According to RPBE on r²SCAN geometries, one impact of a neutral 50 eV Ar atom on bare Si(100), with buckled dimers (p(2×2)) (incident along the normal, on a line that passes 1.31 Å from Si 0.7 Å below the top and 0.90 Å from Si 1.4 Å below the top, slab at 0 K) (remark: not checked against measurements; the slab is thin for this impact; not converged with the k-mesh; one trajectory, not a mean) has a ΔE from the pre-impact slab and free projectile to the relaxed slab and everything that left it, at rest of 7.21 eV.

At the RPBE on r²SCAN geometries level, one impact of a neutral 25 eV Ar atom on a-SiO2 with an areal Si-CH3 density of 4.1 per nm² (0° incidence, aim 0.1 Å from the highest Si atom, line of flight 1.28 Å from H at +1.7 Å and 1.40 Å from C at +0.8 Å relative to the top, T_slab = 0 K) (remark: not checked against measurements; one trajectory, not a mean; a learned potential made the glass; too near zero to tell its sign) shows a ΔE from the pre-impact slab and free projectile to the relaxed slab and everything that left it, at rest of -0.11 eV.

According to r²SCAN, one impact of a neutral 25 eV C atom on bare monoclinic HfO2(-111) slab (along the normal, aimed 0.1 Å from the highest Hf atom, closest distance of the line 1.69 Å to O at the top and 0.10 Å to Hf 0.9 Å below the top, with the slab at 0 K) (remark: not checked against measurements; one trajectory, not a mean; too near zero to tell its sign) has a ΔE from the pre-impact slab and free projectile to the relaxed slab and everything that left it, at rest of 0.11 eV.

According to PBEsol on r²SCAN geometries, one impact of a neutral 5 eV O atom on rearranged form of amorphous Si3N4 with F and NH (incident along the normal, aimed at a point 0.1 Å from the highest Si atom, on a line that passes 0.69 Å from F 0.6 Å above the top and 0.10 Å from Si 0.8 Å below the top, slab at 0 K) (remark: not checked against measurements; one trajectory, not a mean; a learned potential made the glass) has a long-term energy change, relaxed O-bearing slab and sputtered species at rest, relative to the intact slab plus the free O projectile of -3.47 eV.